Calculated properties

Task: estimate the rev-vdW-DF2 result for Hacac* → acac* + H* on the Ru(0001) surface (Hacac: acetylacetone (enol), acac: acetylacetonate) (remark: this method missed its lab check).
Answer: ETS − EIS, with the adsorbed reactant as initial state 0.61 eV and transition-state energy relative to the gas-phase reactant -1.17 eV

Q: What does RPBE//rev-vdW-DF2 give for the reaction Mo(PhEt)* → Mo(cyclo[C(CHCH3)CHCHCHCHCH])* + H* on Mo(111) (PhEt: ethylbenzene)?
A: The ETS − EIS, with the adsorbed reactant as initial state is 1.02 eV.